{"formula": "Ca + Bi system (two neutral atoms in free space)", "case": "b = 0 trajectory on the lowest electronic state found, as a function of relative translational energy", "xc": "scalar-relativistic MP2", "remark": "not checked against measurements", "distance of closest approach at 300 eV [Å]": 0.905, "distance of closest approach at 1000 eV [Å]": 0.650, "distance of closest approach at 3000 eV [Å]": 0.4563}
{"formula": "an isolated pair of neutral Al and Ga atoms", "case": "lowest electronic state found, head-on collision, by centre-of-mass energy", "xc": "scalar-relativistic PBE0", "remark": "not checked against measurements", "distance of closest approach at 1000 eV [Å]": 0.4614, "distance of closest approach at 3000 eV [Å]": 0.307}
{"formula": "Sr + Ta system (two neutral atoms in free space)", "case": "b = 0 trajectory on the lowest electronic state found, as a function of relative translational energy", "xc": "scalar-relativistic ωB97M-V", "remark": "not checked against measurements", "distance of closest approach at 300 eV [Å]": 0.939, "distance of closest approach at 1000 eV [Å]": 0.692, "distance of closest approach at 3000 eV [Å]": 0.511}
{"formula": "an isolated pair of neutral Tc and Cd atoms", "case": "lowest electronic state found, head-on collision, by centre-of-mass energy", "xc": "scalar-relativistic PBE0", "remark": "not checked against measurements", "distance of closest approach at 1 eV [Å]": 2.221, "distance of closest approach at 3 eV [Å]": 2.031, "distance of closest approach at 10 eV [Å]": 1.763, "distance of closest approach at 30 eV [Å]": 1.493, "distance of closest approach at 100 eV [Å]": 1.184, "distance of closest approach at 300 eV [Å]": 0.931}
{"formula": "Ge + Re system (two neutral atoms in free space)", "case": "b = 0 trajectory on the lowest electronic state found, as a function of relative translational energy", "xc": "scalar-relativistic CCSD(T)", "remark": "not checked against measurements; lacks spin-orbit coupling, which matters here; less sure, as one determinant describes the pair poorly", "distance of closest approach at 30 eV [Å]": 1.396}
{"formula": "Fe + Nb system (two neutral atoms in free space)", "case": "b = 0 trajectory on the lowest electronic state found, as a function of relative translational energy", "xc": "scalar-relativistic Hartree-Fock", "remark": "not checked against measurements", "distance of closest approach at 10 eV [Å]": 1.567, "distance of closest approach at 30 eV [Å]": 1.265, "distance of closest approach at 100 eV [Å]": 1.003, "distance of closest approach at 300 eV [Å]": 0.797, "distance of closest approach at 1000 eV [Å]": 0.595, "distance of closest approach at 3000 eV [Å]": 0.4135}
{"formula": "an isolated pair of neutral Ca and Mo atoms", "case": "lowest electronic state found, head-on collision, by centre-of-mass energy", "xc": "scalar-relativistic CCSD(T)", "remark": "not checked against measurements; less sure, as one determinant describes the pair poorly", "distance of closest approach at 1 eV [Å]": 2.341, "distance of closest approach at 3 eV [Å]": 1.925}
{"formula": "Al + Te system (two neutral atoms in free space)", "case": "b = 0 trajectory on the lowest electronic state found, as a function of relative translational energy", "xc": "scalar-relativistic MP2", "remark": "not checked against measurements", "distance of closest approach at 1 eV [Å]": 1.823, "distance of closest approach at 3 eV [Å]": 1.745, "distance of closest approach at 10 eV [Å]": 1.576, "distance of closest approach at 30 eV [Å]": 1.334, "distance of closest approach at 100 eV [Å]": 1.030, "distance of closest approach at 300 eV [Å]": 0.790}